{"compound": "Al-segregated Mo(110)/3C-SiC(111) coincidence interface, Si-terminated", "system": "Γ = 1/0.84 atoms/nm², 6:5 interface supercell, twisted by 19.5°, SiC lattice strained 2.3% and 0.2%", "method": "DFT (r2SCAN)", "remark": "not checked against measurements; an idealized interface, with no sites tried inside the SiC", "segregation energy at the preferred site with respect to the substitutional position in bulk Mo (negative = exothermic) [eV]": 0.09}
{"compound": "a-Si3N4 with 4.3 NH2/nm² and 4.3 NH/nm²", "system": "reaction Ru(tmm)(CO)3 → Ru(tmm)(CO)2* + CO (Ru(tmm)(CO)3 = tricarbonyl(trimethylenemethane)ruthenium) at a full inhibitor layer of butanal (bound by butanal → C4H8O*; 0.9 per nm²), surface cell area 1.16 nm²", "method": "HSE06-D3(BJ)//r2SCAN+rVV10", "remark": "not checked against measurements; its edge-sharing tetrahedra may be unusually reactive; one patch of a glass that a learned potential made; the slab has a lower form", "ΔE_r for forming the adsorbed products from the non-interacting reactants [eV]": -0.15, "overall reaction energy, separated reactants to separated products [eV]": 0.25}
{"compound": "H* on Mo(110) with 11.4 pre-adsorbed O* per nm²", "system": "supercell area of 1.75 nm²", "method": "r2SCAN+rVV10//rev-vdW-DF2", "remark": "the same calculation in rev-vdW-DF2 missed its lab check on clean surfaces; the layer has a lower arrangement that the search missed", "formation energy w.r.t. H2 gas [eV]": -0.53}
{"compound": "amorphous Al2O3 on amorphous InGa3Zn2O8", "system": "added Hf atom (bonded to 6 O at 1.97 to 2.82 Å; 1.7 Å into the amorphous InGa3Zn2O8 from the interface) at Hf on Ga's site with added H (charge +2; 2.5 Å into the amorphous InGa3Zn2O8 from the interface) in a stack", "method": "r2SCAN ΔSCF on HSE06 geometries", "remark": "atoms' shifts narrowly missed their lab check; one small model of the interface; includes a wider rearrangement of the stack", "Hf 4f core-level shift vs. HfF4 gas (solid BE from the a-InGa3Zn2O8 VBM, gas BE from the vacuum level) [eV]": -10.04}